Simulation summary

compound & symmetry & case & method & computed E$_{g}$ [eV] \\
\hline
M'-LuTaO$_{4}$ & P2/c & at 5 GPa & HSE06@PBE & 6.03 \\